DFT results

* TS3 structure on the Ti–O cleavage pathway of TiF3-OTi(OH)3 (a molecular model of TiO2) reacting with HF in water, 3 further explicit waters, etchant at 1 mol/L, a path on which the metal first binds the new group; at this point: Ti-O breaks: ωB97M-V/SMD//B3LYP-D4 Wiberg index of the scissile Ti–O bond to the leaving group 0.06, IAO-derived charge of the titanium center 1.67 e, IAO partial charge of the leaving oxygen atom -0.77 e
* the first intermediate in the aqueous cleavage of the Ti-O bond of Ti(OH)3-OTi(OH)3 (a cluster model of TiO2) by H3PO4, no further explicit waters, etchant at 1 mol/L, a path on which the metal first binds the new group; at this point: with the bond whole and a new group other than water on the metal: ωB97M-V/SMD//B3LYP-D4 Wiberg index of the scissile Ti–O bond to the leaving group 1.07, IAO-derived charge of the titanium center 1.54 e, IAO partial charge of the leaving oxygen atom -0.72 e
* the first transition state in the aqueous cleavage of the Ti-O bond of Ti(OH)F2-OTi(OH)3 (a cluster model of TiO2) by HCl, 3 further explicit waters, etchant at 1 mol/L, its parts already together, a path on which the metal first binds the new group; at this point: Ti-Cl forms: ωB97M-V/SMD//B3LYP-D4 (remark: the vibrations don't confirm a saddle) Wiberg index of the scissile Ti–O bond to the leaving group 0.42, IAO-derived charge of the titanium center 1.47 e, IAO partial charge of the leaving oxygen atom -0.77 e, Wiberg index for the partially formed Ti-Cl bond 0.08
* the third intermediate in the aqueous cleavage of the Ti-O bond of Ti(OH)3-OTi(OH)3 (a cluster model of TiO2) by HF2⁻ with NH4⁺, 3 further explicit waters, etchant at 1 mol/L, its parts already together, a path on which the metal first binds the new group; at this point: with the bond whole and a new group other than water on the metal: ωB97M-V/SMD//B3LYP-D4 Wiberg index of the scissile Ti–O bond to the leaving group 0.46, IAO-derived charge of the titanium center 1.46 e, IAO partial charge of the leaving oxygen atom -0.83 e
* second intermediate in the aqueous cleavage of the Ti-O bond of TiF3-OSi(OH)3 (a cluster model of a silicate of Ti) by H2O2 (keeping its O-O bond), 3 further explicit waters, etchant at 1 mol/L, a path on which the metal first binds the new group; at this point: with the bond whole and a new group other than water on the metal: ωB97M-V/SMD//B3LYP-D4 Wiberg index of the scissile Ti–O bond to the leaving group 0.94, IAO-derived charge of the titanium center 1.64 e, IAO partial charge of the leaving oxygen atom -0.88 e